Calculated properties

wurtzite ZnO ((0001) film at -1% biaxial strain) was studied in DFT-PBEsol (remark: not checked against measurements), where its a-axis length equals 3.197 Å and its c-axis length equals 5.266 Å.
a stack of α-In2Se3 (fourfold side down), α-In2Se3 (fourfold side down) and α-In2Se3 (fourfold side up) (bottom to top) in AbBcA BcCaB CbAaC stacking (bottom-up stacking notation, uppercase anions) was studied in rev-vdW-DF2 (remark: not checked against measurements; rough, as the gap is nearly or fully closed), where its ⟨φ⟩_2 − ⟨φ⟩_1 (layer averages of the electrostatic potential at the atoms, numbered from the lowest layer) equals -795.2 mV and its ⟨φ⟩_3 − ⟨φ⟩_2 (layer averages of the electrostatic potential at the atoms, numbered from the lowest layer) equals 105.3 mV.
Within HSE06-D3(BJ)//r2SCAN+rVV10, the reaction H* + H* → H2(g) (recombinative desorption) at the two atoms of one dimer (Ge-H and Ge-H) on otherwise adsorbate-free Ge(001)-2×1 at −1.5% in-plane strain (slab model with a 2.48 nm² lateral cell) (remark: r2SCAN+rVV10 missed its lab check on barriers; a higher saddle may lie on the way; other bonds change too; the surface rearranged as it relaxed) is found to have an energy barrier of 1.98 eV and an activation energy of the reverse reaction starting from the adsorbed products of 0.89 eV.
Within r2SCAN+rVV10, the reaction O-SiH3* + H → O-SiH2* + H2 (hydrogen abstraction by a radical; following O-H* + SiH3(NiPr2) → O-SiH3* + HNiPr2; the grafted Si is bonded to one O of the surface) on α-cristobalite SiO2(101) with 4.9 single silanols per nm² (1.63 nm² cell) (remark: not checked against measurements) is found to have a net energy change from isolated reactants to isolated products of -0.61 eV, a relative energy of the adsorbed product state before desorption (separated reactants = 0) of -0.69 eV and a desorption energy of the gas-phase product of 0.08 eV.
gaseous Ni(NH2) (name: amidonickel) was studied in r2SCAN-D4//ωB97X-D3(BJ) (remark: not checked against measurements), where its vertical ionisation energy (VIE) equals 7.56 eV and its vertical first electron affinity equals 0.81 eV.
Within DFT-HSE06, N replacing O, plus added F, near the interface of an amorphous Al₂O₃ layer on amorphous InGaZnO₄ (6.5 Å from interface 1 on the amorphous InGaZnO₄ side) (remark: one site in one model; its depth differs with its charge) is found to have a M_tot (spin) for charge state +3 of 1 μ_B and a maximum Hirshfeld spin moment on a single atom (N), charge state +3 of 0.50 μ_B.
An In atom (bonded to 5 O and 1 H; to 5 O without the defect; 2.16 Å from the defect) at interstitial H (charge -1; as H on metal; nearest metals In at 1.9 Å, In at 2.0 Å, In at 2.2 Å, In at 3.2 Å and Zn at 3.3 Å) in a-InZnO (In:Zn = 5:1) was studied in LAK on r2SCAN geometries (remark: such values missed their lab check, which had only other elements; a learned potential made the glass; usually not the lowest form at this charge), where its quadrupole coupling constant C_Q of ¹¹⁵In equals 241 MHz.
Within DFT-r2SCAN, an In atom (bonded to 5 O; 2.99 Å from the defect) at an O vacancy (charge +2; the missing O was bonded to 1 In, 1 Ga and 2 Zn; nearest metals Zn at 1.9 Å, Ga at 2.1 Å, Zn at 2.5 Å, In at 3.0 Å and Ga at 3.1 Å) in non-crystalline InGaZnO₄ (remark: such values missed their lab check, which had only other elements; a learned potential made the glass) is found to have a quadrupole coupling constant C_Q of ¹¹⁵In of -145 MHz and a quadrupolar asymmetry of 0.89.
Within LC-ωPBE-D3(BJ)/SMD//B3LYP-D4, the aqueous cleavage of the Si-Si bond of Si(OH)3-SiH3 (a cluster model of silicon) by H3PO4 (3 further explicit waters, etchant at 1 mol/L, associative path) (remark: this method missed its lab check) is found to have a ΔG of the reactant complex vs. separated reactants (25 °C) of 20.8 kJ mol⁻¹, a ΔG of the adduct intermediate with respect to the separate reactants at 25 °C of 56.4 kJ mol⁻¹, a free energy of the second transition state (Si–Si bond breaking, 3 hydrogen transfers) with respect to the isolated reactants at 25 °C of 113.7 kJ mol⁻¹ and a ΔG_PC relative to isolated reactants (T = 25 °C) of -88.0 kJ mol⁻¹.
polar o-HfO₂ with 37.5% of the cations replaced by Ce (cell and ions relaxed to zero stress, single Hf₂₀Ce₁₂O₆₄ SQS cell, single-domain state, 1 along the long axis, 3 along P measured from the fluorite phase) was studied in DFT-HSE06 (remark: not checked against measurements; the polar phase is strongly distorted), where its d31 equals 1.1 pm/V, its d32 equals -0.3 pm/V, its d15 equals -2.5 pm/V and its d24 equals 7.9 pm/V.
interstitial C at the Σ3 (112)[1-10] symmetric tilt grain boundary in CsCl-type NiAl (1.24 solute atoms per nm²) was studied in PBEsol + Landauer transport (remark: the same calculation in r2SCAN missed its lab check on pure metals' clean boundaries), where its added area-specific resistance vs. the undoped boundary equals 0.087 fΩ m², its area-specific resistance equals 0.368 fΩ m², its ⟨R⟩, average electron reflection probability equals 27.9 % and its Landauer G/A equals 0.7583 ×10¹⁵ S/m².
Within ωB97X-D3(BJ), gaseous InMe(dmae) (name: (2-dimethylaminoethoxo)(methyl)indium) is found to have a zero point energy (ZPE) of 4.916 eV.